Calculated properties

| Compound | Space group | System | Method | Remark | Result | lab value |
|---|---|---|---|---|---|---|
| ZrTaS4 | Cm | - | r2SCAN+D3(BJ) | - | formation energy from the elements -1.4 eV per atom | - |
| Al2In2P3As | P3m1 | - | r2SCAN meta-GGA | - | minimum optical phonon frequency ω_min at the Γ point (imaginary modes negative) 48.64 cm⁻¹ | - |
| GaAlPSb | R3m | - | HSE06 hybrid DFT | - | computed minimum direct energy gap 1.063 eV; harmonic average of the effective mass of holes over crystal directions 0.173 mₑ | - |
| ZnO | R3m | +3% uniaxial strain along [0001] | r2SCAN meta-GGA | - | unit cell dimension a 3.206 Å; lattice constant c 24.29 Å; crystallographic density Dx 5.626 g/cm³; average nearest-neighbor distance ⟨dNN⟩ 1.982 Å; minimum distance from Zn to its nearest neighbors 1.981 Å; maximum first-shell bond length around zinc 1.993 Å | unstrained ZnO (phase not stated): density = 5606 kg/m³ (hexagonal) |
| Sc6O | P-31m | - | MACE-MPA-0 (machine-learned potential) | - | volume 21 Å³/atom | - |
| Rb2CdGeS4 | I-4 | - | HSE06 hybrid DFT | - | computed band gap Eg 3.3 eV | - |
| Al3Ga2N4As | R3m | - | HSE06 hybrid DFT | - | volume 13 Å³/atom | - |
| TaPt | Pmma | +2% uniaxial strain along [001], other dimensions held | EAM (force field) | doubtful: it relaxed to a cell whose proportions differ from the given one's by over 8% | E_strained − E_unstrained 4.693 meV/atom; axial stress under uniaxial loading (tensile positive) 4.368 GPa | - |